Calculated properties

Within DFT-PBEsol, B8As4Bi3Sb [I-4m2] is found to have a calculated VBM–CBM gap of 0.48 eV.
Within PBE+D3(BJ), Sn₄Se₅S₃ [Cm] (remark: doubtful) is found to have an electron band mass of 0.41 m0.
Within DFT (LDA), MgPdO2 [R-3m] is found to have a near-Fermi-level density of states (DOS, window half-width ≈ 0.2 eV) of 1.287 states/eV per atom and a mean magnitude of the group velocity on the Fermi surface of 1.601 10⁵ m/s.
The (001) surface of rock-salt LaAs [Fm-3m] (9.3 Å film) was studied in DFT-PBE, where its average nearest-neighbour interatomic distance equals 3.043 angstrom, its vertical distance between the film's topmost and bottommost nuclei equals 6.158 angstrom and its closest atom–atom distance equals 3.007 angstrom.